Calculated properties

When Sr-substituted polar orthorhombic Hf0.5Zr0.5O2 with Sr on 3.12% of cation sites and 1.56% of the O sites vacant to compensate it (Zr16Hf15SrO63 SQS (one configuration), (111) film strained biaxially by 0%, collective polarization reversal, anions crossing the cation planes, Pbcm-mediated) is calculated with r²SCAN+rVV10 (remark: this method missed its lab check; real films switch at far lower fields), the ideal coercive field from the steepest point of the switching energy profile, forward is 17.7 MV/cm and the intrinsic coercive field from the maximum slope of the switching path, backward is 16.5 MV/cm. When La-substituted polar orthorhombic Hf0.75Zr0.25O2 with La on 6.25% of cation sites and 1.56% of the O sites vacant to compensate it (zero stress, single Hf23Zr7La2O63 SQS cell, homogeneous polarization switching with polar and spacer layers interchanged) is calculated with LDA (remark: the same calculation in r2SCAN+rVV10 missed its lab check; real films switch at far lower fields), the ideal coercive field from the steepest point of the switching energy profile, forward is 11.8 MV/cm and the intrinsic coercive field from the maximum slope of the switching path, backward is 5.3 MV/cm. When cation–anion codoped Pca2₁ Hf0.5Zr0.5O2 (Gd on 12.5% of cation sites, F on 6.25% of anion sites) (zero stress, single Hf14Zr14Gd4O60F4 SQS cell, homogeneous polarization switching with polar and spacer layers interchanged) is calculated with LDA (remark: the same calculation in r2SCAN+rVV10 missed its lab check; real films switch at far lower fields), the ideal coercive field from the steepest point of the switching energy profile, forward is 13.0 MV/cm and the intrinsic coercive field from the maximum slope of the switching path, backward is 6.7 MV/cm. When polar orthorhombic (Pca21) HfO2 with Gd on 12.5% of the cation sites and compensating vacancies on 3.12% of the O sites ((111) film at -2% biaxial strain, one quasi-random Hf28Gd4O62 cell, uniform polarization reversal with oxygen crossing the cation planes, through Pbcm) is calculated with r²SCAN+rVV10 (remark: this method missed its lab check; real films switch at far lower fields), the ideal coercive field from the steepest point of the switching energy profile, forward is 22.1 MV/cm and the intrinsic coercive field from the maximum slope of the switching path, backward is 29.0 MV/cm.